Simulation summary

GaAs (110) surface, bare before adsorption, with 13.3 × 10¹⁴ O atoms/cm² adsorbed, 1.35 nm² supercell | r2SCAN+rVV10 (remark: a rebuilt layer, which a real surface needn't reach; from a provisional projection) | average O–Ga ICOHP of added O atoms bonded to 1 As and 1 Ga -6.58 eV | ICOBI O–Ga bond order averaged over added O with 1 As and 1 Ga neighbors 0.70 | ⟨ICOHP⟩_O–As for added O bonded to 1 As and 1 Ga -7.76 eV | mean ICOBI bond order per O–As bond for added O bonded to 1 As and 1 Ga 0.89